At the r²SCAN+rVV10 level, Ag2RuCl6 [P-1] shows a dNN(Ru–Cl) of 2.32 Å and a dNN(Ag–Cl) of 2.55 Å.
According to r²SCAN, Y2Pt7Ga12 [P-6] has a dNN(Pt–Ga) of 2.48 Å, a dNN(Y–Pt) of 3.12 Å and a dNN(Y–Ga) of 3.18 Å.